Calculated properties

Q: What does HISS give for a C dangling bond (backed by three Si) with added F near the interface of SiO2 on the polar faces of 4H-SiC (0.9 Å into the 4H-SiC from interface 2, the C face, (000-1), of 4H-SiC against SiO2) (remark: one site in one model; shallow levels aren't counted; a lower structure may be missing)?
A: The stable charge across the gap of 4H-SiC is 0.00 e.